orthorhombic MgGeN2 (space group Pna21), V substituting for Mg, 1 in 8 by HSE06 => unit-cell parameter a 5.480 Å, unit-cell edge length b 6.665 Å, c 5.141 Å, mean distance between the dopant and its 4 nearest neighbours 2.128 Å, per-atom volume change ΔV/V_0 0.355 %
Ba4AgZn (space group P4/mmm, tetragonal), Pd replacing Ag (Pd_Ag), 11.1% Pd by HSE06 => mean density of states in a window of roughly ±0.4 eV centred on E_F 0.905 states/eV per atom
NaBa4CuC2O10 (space group I-42m, tetragonal), neutral missing Ba atom (v_Ba), 36-atom cell, from the pure elements by r2SCAN+D4 => formation energy 8.24 eV
Sc2IrPtIn4 (space group Amm2) by PBEsol => mean density of states in a window of roughly ±0.4 eV centred on E_F 0.454 states/eV per atom
Zr3S2Se4, neutral S on the Se site (S_Se) (site 2 of 2) in a sheet, 27-atom cell, from the pure elements by LDA (remark: doubtful: it includes the strain energy of another functional's geometry) => formation energy -0.49 eV
Ca4YSe5 (space group I4/mmm, tetragonal), neutral missing Ca atom (v_Ca) (site 2 of 2), 30-atom cell by r2SCAN => mean density of states in a window of roughly ±0.4 eV centred on E_F 0.098 states/eV per atom
Mg3Y3Pt2Cu (space group P31m), neutral Y vacancy, 27-atom cell by r2SCAN => mean density of states in a window of roughly ±0.4 eV centred on E_F 0.655 states/eV per atom
ZrTiSn (space group I4/mmm, tetragonal), (100) surface plane, 7.9 Å film by LDA => calculated VBM–CBM gap 0.00 eV
Ta2PdS6 (space group C2/m, monoclinic) by vdW-DF-cx => mean density of states in a window of roughly ±0.4 eV centred on E_F 0.131 states/eV per atom
Sc4Zr (space group I4/m), (110) surface, 10.1 Å film by r2SCAN => work function 2.95 eV
CoSe (space group R-3m, rhombohedral), freestanding sheet, 1 layer by rMS-RPBEl => mean density of states in a window of roughly ±0.2 eV centred on E_F 0.810 states/eV per atom
Y8Sn5Bi (space group I-4, tetragonal), neutral Y on the Sn site (Y_Sn) (site 2 of 2), 28-atom cell, from the pure elements by SCAN (remark: doubtful: it includes the strain energy of another functional's geometry) => formation energy 4.01 eV